{"formula": "Sr5Pt2Zn5", "sg": "C2/m", "xc": "r2SCAN", "product of resistivity and electron mean free path along the least favourable axis [×10⁻¹⁶ Ω m²]": 28.9}
{"formula": "InZnRh2", "sg": "Fm-3m, cubic", "xc": "r2SCAN", "elastic stiffness C11 [GPa]": 256, "elastic stiffness C12 [GPa]": 146, "elastic stiffness C44 [GPa]": 94.8}
{"formula": "Tl2TiS4", "sg": "Pbca", "xc": "HSE06", "computed bandgap energy [eV]": 2.03}
{"formula": "GaLaPo2", "sg": "R-3m, rhombohedral", "xc": "r²SCAN+rVV10", "CBM effective mass [m_0]": 0.50}
{"formula": "Hf4RhIr3", "sg": "I4/mmm", "xc": "r2SCAN", "E_form [eV atom⁻¹]": -0.95}
{"formula": "InTl2LiCl6", "sg": "Fm-3m, cubic", "xc": "r²SCAN+rVV10", "Li–Cl nearest-neighbor distance [Å]": 2.49, "In–Cl nearest-neighbor distance [Å]": 2.50, "Tl–Cl nearest-neighbor distance [Å]": 3.53}
{"formula": "PbO", "sg": "P212121", "xc": "r2SCAN", "density of states effective mass for electrons [m_0]": 1.6, "N_c at 300 K [per cm³]": 5.1e+19, "energy of the next conduction band above the lowest one [eV]": 0.00, "valence-band hole effective mass [m_0]": 1.5, "hole density-of-states effective mass [m_0]": 2.4, "effective DOS N_v (T = 300 K) [per cm³]": 9.1e+19}
{"formula": "Ga16Ir7Ti6", "sg": "Fm-3m, cubic", "xc": "r2SCAN", "Ir–Ga nearest-neighbor distance [Å]": 2.50, "Ti–Ga nearest-neighbor distance [Å]": 2.62}
{"formula": "Pu2Ti2O5Te2", "sg": "I4/mmm", "xc": "r²SCAN+rVV10", "computed bandgap energy [eV]": 0.00}
{"formula": "Sn2PuNaCl8", "sg": "P-1, triclinic", "xc": "r²SCAN+U", "computed direct band gap [eV]": 1.97, "bandgap calculated with spin–orbit coupling (SOC) [eV]": 1.77}
{"formula": "Pd6Ag5As", "sg": "Immm", "xc": "r2SCAN", "⟨q_Bader⟩(Pd) [e]": -0.12, "⟨q_Bader⟩(Ag) [e]": 0.10, "⟨q_Bader⟩(As) [e]": 0.24}
{"formula": "TiPd2Sb", "sg": "P4/mmm, tetragonal", "xc": "r2SCAN", "remark": "metallic, and in good metals electrons carry most of the heat", "electronic part of the thermal conductivity at 300 K derived from the electrical resistivity via the W–F law [W/(m·K)]": 26, "B/G": 3.07, "speed of longitudinal sound waves [km s⁻¹]": 4.83, "shear wave velocity [km s⁻¹]": 2.30, "mean acoustic wave velocity [km s⁻¹]": 2.59, "Θ_D [K]": 302, "minimal lattice thermal conductivity (k_min) [W/(m·K)]": 0.80}